DFT results

BEEF-vdW gives V3Co2 (No. 15) (remark: doubtful: it includes the strain energy of another functional's geometry) a formation energy of 0.0 eV per atom.